Calculated properties

According to r²SCAN+SOC, the (110) surface of AuZnGe (F-43m) (8.6 Å film) has a WF of 4.64 eV.
According to HSE06, the (1 1 0) surface of cubic CoMnRhZn (F-43m) (4.1 Å slab) has a WF of 4.19 eV.
At the HSE06 level, the (11-20) surface of Co3Ni (R-3m) (3.7 Å film) shows a WF of 4.05 eV.
According to r²SCAN, the (110) surface of Mg2NiAg (Fm-3m) (6.7 Å film) has a WF of 4.06 eV.